Relaxed structures from a DFT study of a free-standing (110) film of 6 cation layers cut from rutile (P42/mnm) TiO2; 2×1 cell, bare, doped with 1 Sr for Ti and 1 O vacancy per 38 Å² cell

They can include metastable forms, forms that only their symmetry keeps from distorting, and reference structures, such as a clean host or a free molecule. Many lattices were held, and may come from another functional. Learned potentials proposed many of the starting structures, and made any amorphous part.

A film (47 O, 1 Sr and 23 Ti atoms), relaxed in r2SCAN+rVV10:
71
Lattice="5.9013 0 0 0 6.4826 0 0 0 32.9" pbc="T T F"
O 0.097 3.218 7.024
O 3.047 3.218 7.023
Ti 1.572 3.214 8.083
Ti 4.521 3.214 8.083
O 1.572 1.194 8.192
O 4.523 1.194 8.192
O 1.573 5.236 8.202
O 4.523 5.236 8.202
Ti 0.098 6.457 8.537
Ti 3.049 6.457 8.538
O 0.098 3.215 9.569
O 3.048 3.215 9.572
O 0.1 6.469 10.329
O 3.05 6.469 10.329
Ti 0.1 3.233 11.388
Ti 3.051 3.233 11.396
O 1.575 1.94 11.573
O 4.527 1.94 11.573
O 1.574 4.513 11.561
O 4.526 4.513 11.561
Ti 1.576 6.477 11.728
Ti 4.528 6.477 11.729
O 0.1 6.464 12.884
O 3.051 6.465 12.883
O 0.101 3.236 13.552
O 3.052 3.236 13.557
Ti 1.571 3.234 14.742
Ti 4.537 3.234 14.742
O 1.576 1.249 14.852
O 4.527 1.249 14.851
O 1.578 5.215 14.87
O 4.527 5.215 14.869
Ti 0.108 6.476 14.998
Ti 3.059 6.477 14.992
O 0.102 3.221 16.094
O 3.053 3.223 16.09
O 0.105 0.008 16.88
O 3.059 0.016 16.877
Ti 0.11 3.243 18.015
Ti 3.063 3.234 17.954
O 1.59 1.963 18.107
O 4.526 1.964 18.11
O 1.581 4.521 18.052
O 4.533 4.52 18.056
Ti 1.589 6.475 18.202
Ti 4.535 6.475 18.209
O 0.11 0.003 19.44
O 3.058 6.418 19.432
O 0.114 3.316 20.011
O 3.053 3.318 20.003
Ti 1.586 3.304 21.196
O 1.632 1.292 21.318
O 4.485 1.288 21.319
Ti 4.442 3.301 21.294
Ti 3.065 0.049 21.492
Ti 0.114 0.083 21.478
O 1.521 5.258 21.486
O 4.596 5.262 21.488
O 0.101 3.07 22.489
O 3.058 3.308 22.506
O 3.07 0.018 23.424
O 0.125 0.472 23.474
Ti 0.141 2.421 24.191
O 0.22 4.257 24.684
Sr 3.058 4.176 24.81
Ti 3.104 0.774 25.032
O 1.735 2.125 25.034
O 4.455 2.161 25.05
Ti 0.163 5.966 25.06
O 4.43 6.115 25.843
O 1.786 6.144 25.877

A film (47 O, 1 Sr and 23 Ti atoms), relaxed in r2SCAN+rVV10:
71
Lattice="5.9013 0 0 0 6.4826 0 0 0 33.3" pbc="T T F"
O 0.077 3.211 7.024
O 3.028 3.212 7.028
Ti 1.55 3.206 8.085
Ti 4.505 3.206 8.086
O 1.552 1.185 8.166
O 4.504 1.185 8.167
O 1.552 5.228 8.183
O 4.504 5.228 8.184
Ti 0.078 6.45 8.506
Ti 3.028 6.45 8.509
O 0.078 3.202 9.576
O 3.028 3.2 9.57
O 0.078 6.468 10.3
O 3.026 6.467 10.299
Ti 0.08 3.23 11.411
Ti 3.028 3.228 11.391
O 1.556 4.506 11.543
O 4.5 4.507 11.541
O 1.554 1.932 11.578
O 4.502 1.931 11.575
Ti 1.547 6.472 11.695
Ti 4.509 6.472 11.689
O 0.076 6.436 12.845
O 3.028 6.443 12.85
O 0.072 3.264 13.559
O 3.034 3.261 13.563
Ti 4.55 3.24 14.701
O 1.547 1.257 14.779
O 4.507 1.26 14.772
Ti 1.655 3.236 14.836
Ti 3.026 0.009 14.894
O 1.56 5.225 14.884
O 4.495 5.222 14.878
Ti 0.066 0.012 14.961
O 0.069 3.201 16.121
O 2.982 3.177 16.145
O 0.055 0.097 16.815
O 3.045 0.165 16.804
Ti 0.012 3.422 17.939
O 1.538 4.563 17.99
O 4.465 4.588 18.003
Ti 1.587 6.463 18.001
O 4.519 2.04 18.235
Ti 3.014 3.253 18.217
Ti 4.44 0.068 18.261
O 1.447 2.022 18.397
O 2.971 6.438 19.277
O 0.132 0.021 19.383
O 3.042 3.515 20.038
O 0.047 3.53 20.104
Ti 0.569 1.673 20.311
O 4.788 1.632 21.296
Ti 4.389 3.533 21.328
O 1.686 1.134 21.434
Sr 1.501 5.122 21.532
O 4.378 5.395 21.465
Ti 4.354 0.321 22.55
O 3.062 3.426 22.774
O 5.829 3.564 22.823
O 2.987 6.47 23.7
O 5.732 6.479 23.658
Ti 2.95 3.283 24.53
Ti 5.889 3.336 24.537
O 4.406 2.031 24.815
O 1.462 2.062 24.827
O 1.477 4.552 24.929
Ti 1.476 0.088 25.126
O 4.396 4.499 25.131
Ti 4.409 6.45 25.324
O 0.035 0.104 26.257
O 2.871 0.121 26.276

A film (47 O, 1 Sr and 23 Ti atoms), relaxed in r2SCAN+rVV10:
71
Lattice="5.9013 0 0 0 6.4826 0 0 0 33.5" pbc="T T F"
O 0.089 3.201 7.021
O 3.039 3.201 7.021
Ti 1.564 3.201 8.079
Ti 4.514 3.201 8.079
O 1.564 1.181 8.192
O 4.515 1.181 8.191
O 1.564 5.222 8.191
O 4.515 5.222 8.19
Ti 0.089 6.443 8.533
Ti 3.04 6.442 8.533
O 0.089 3.204 9.569
O 3.04 3.204 9.57
O 0.088 6.445 10.322
O 3.041 6.444 10.322
Ti 0.089 3.206 11.386
Ti 3.04 3.206 11.388
O 1.565 1.922 11.568
O 4.516 1.922 11.57
O 1.564 4.488 11.571
O 4.515 4.488 11.573
Ti 1.565 6.449 11.727
Ti 4.515 6.449 11.73
O 0.091 6.448 12.873
O 3.039 6.451 12.874
O 0.094 3.197 13.578
O 3.038 3.198 13.58
Ti 1.559 3.2 14.749
Ti 4.515 3.2 14.754
O 4.513 5.178 14.844
O 1.563 1.224 14.87
O 4.519 1.225 14.862
O 1.569 5.177 14.852
Ti 0.09 6.437 15.002
Ti 3.037 6.441 15.005
O 0.087 3.223 16.138
O 3.056 3.199 16.136
O 0.082 6.416 16.852
O 3.044 6.43 16.856
Ti 0.118 3.213 18.014
Ti 3.036 3.189 17.992
Ti 4.515 0.05 18.141
O 1.56 1.913 18.111
O 4.537 1.935 18.129
O 1.595 4.461 18.1
O 4.505 4.445 18.252
Ti 1.559 6.433 18.319
O 0.057 6.386 19.388
O 3.054 6.414 19.415
O 2.973 3.086 20.142
O 0.258 3.267 20.098
Sr 4.588 4.837 20.829
Ti 1.625 3.268 21.203
O 1.861 5.138 21.631
O 4.132 0.732 21.794
O 1.026 1.434 21.921
Ti 2.376 0.226 22.172
Ti 5.317 1.441 22.911
O 2.827 3.165 23.015
O 5.721 3.402 23.021
O 5.738 6.46 23.9
O 2.729 0.043 23.957
Ti 2.822 3.205 24.696
O 4.443 1.994 24.823
Ti 5.813 3.538 24.789
O 1.258 2.097 25.096
O 1.408 4.57 25.201
O 4.247 4.499 25.277
Ti 1.351 0.114 25.415
Ti 4.282 6.477 25.419
O 5.74 0.07 26.467
O 2.821 0.222 26.479

A film (47 O, 1 Sr and 23 Ti atoms), relaxed in r2SCAN+rVV10:
71
Lattice="5.9013 0 0 0 6.4826 0 0 0 33.1" pbc="T T F"
O 0.045 3.198 7.023
O 2.995 3.198 7.022
Ti 1.52 3.2 8.082
Ti 4.47 3.2 8.082
O 1.52 1.178 8.188
O 4.469 1.178 8.187
O 1.52 5.22 8.185
O 4.47 5.22 8.184
Ti 0.044 6.44 8.528
Ti 2.995 6.44 8.525
O 0.045 3.198 9.569
O 2.997 3.199 9.572
O 0.042 6.435 10.317
O 2.996 6.436 10.319
Ti 0.046 3.183 11.39
Ti 2.996 3.184 11.395
O 1.52 1.908 11.56
O 4.471 1.909 11.564
O 1.519 4.481 11.566
O 4.472 4.481 11.57
Ti 1.523 6.421 11.716
Ti 4.464 6.421 11.72
O 0.045 6.442 12.872
O 2.992 6.438 12.871
O 0.052 3.193 13.556
O 2.992 3.195 13.558
Ti 1.517 3.198 14.742
Ti 4.475 3.197 14.746
O 4.462 1.216 14.85
O 1.515 5.181 14.85
O 4.468 5.181 14.836
O 1.521 1.216 14.864
Ti 0.036 6.439 14.949
Ti 2.985 6.434 15.013
O 0.04 3.204 16.1
O 3.014 3.214 16.099
O 0.013 6.436 16.843
O 2.991 6.412 16.88
Ti 0.066 3.181 18.011
Ti 2.995 3.22 17.978
O 1.532 4.475 18.046
Ti 4.514 0.03 18.109
O 1.544 1.903 18.054
O 4.469 1.923 18.083
O 4.48 4.468 18.201
Ti 1.51 6.433 18.284
O 0.008 6.404 19.357
O 2.921 6.408 19.549
O 0.217 3.172 19.98
O 2.988 3.184 20.02
Sr 4.737 4.784 20.924
Ti 1.627 3.287 21.089
O 1.493 5.129 21.43
O 4.218 0.82 21.522
Ti 2.402 0.156 21.589
O 1.162 1.434 21.718
Ti 5.383 1.383 22.667
O 2.947 3.334 22.736
O 5.818 3.353 22.784
O 5.751 6.31 23.54
O 2.773 6.395 23.488
Ti 2.916 3.154 24.412
O 4.509 1.894 24.479
Ti 0.014 3.44 24.553
O 1.352 2.005 24.712
Ti 1.514 0.009 24.959
O 1.508 4.463 24.954
O 4.342 4.372 25.062
Ti 4.426 6.369 25.076
O 5.866 0.008 26.078
O 2.911 0.151 26.077

A film (47 O, 1 Sr and 23 Ti atoms), relaxed in r2SCAN+rVV10:
71
Lattice="5.9013 0 0 0 6.4826 0 0 0 33.3" pbc="T T F"
O 2.339 3.245 7.016
O 5.29 3.244 7.011
Ti 0.859 3.248 8.075
Ti 3.817 3.248 8.074
O 0.863 1.225 8.219
O 3.815 1.226 8.218
O 0.864 5.27 8.21
O 3.815 5.27 8.209
Ti 2.339 0.004 8.565
Ti 5.29 0.006 8.566
O 2.341 3.25 9.548
O 5.291 3.254 9.563
O 2.342 6.476 10.36
O 5.289 6.481 10.363
Ti 2.34 3.234 11.356
Ti 5.286 3.233 11.399
O 0.866 1.948 11.543
O 3.816 1.95 11.547
O 0.874 4.536 11.565
O 3.806 4.535 11.569
Ti 0.862 6.473 11.754
Ti 3.815 6.473 11.764
O 2.338 0.046 12.94
O 5.291 6.46 12.937
O 2.331 3.214 13.474
O 5.3 3.212 13.487
Ti 0.84 3.203 14.606
Ti 3.673 3.207 14.788
O 0.795 1.24 14.947
O 3.877 1.231 14.95
O 0.919 5.219 14.888
O 3.751 5.226 14.895
Ti 2.335 0 15.052
Ti 5.287 6.431 15.066
O 2.345 3.137 15.989
O 5.285 3.382 15.963
O 2.348 0.163 17.009
O 5.301 6.134 17.011
Ti 5.313 4.038 17.61
O 5.327 2.244 18.265
O 1.042 4.439 18.285
O 3.685 4.432 18.293
Sr 2.351 2.373 18.435
Ti 2.363 5.723 18.525
Ti 5.314 0.53 18.656
O 3.726 0.278 19.549
O 0.999 0.27 19.555
O 0.937 3.129 20.549
O 3.788 3.126 20.549
Ti 5.313 3.256 21.56
O 2.364 5.222 21.586
O 5.313 5.212 21.571
O 5.314 1.251 21.743
Ti 2.363 3.251 21.697
Ti 0.891 0.008 21.92
Ti 3.836 0.01 21.921
O 2.363 1.26 21.853
O 0.853 3.3 23.064
O 3.873 3.3 23.064
O 0.875 6.377 23.724
O 3.851 6.377 23.724
Ti 0.883 3.206 24.835
Ti 3.844 3.206 24.836
O 2.364 1.96 25.098
O 5.314 1.959 25.117
O 2.363 4.415 25.206
O 5.314 4.412 25.235
Ti 2.362 6.434 25.234
Ti 5.313 6.431 25.239
O 0.891 6.461 26.289
O 3.835 6.461 26.288
